Computed values

| Crystal | Symmetry | Case | Method | Energy relative to the unstrained cell [meV/atom] | Shear stress [GPa] |
|---|---|---|---|---|---|
| magnesium beryllium zinc selenide (MgBeZnSe3) | #156 | applied [1-100]–[0001] shear of +2.4% | r2SCAN | 0.795 | 0.475 |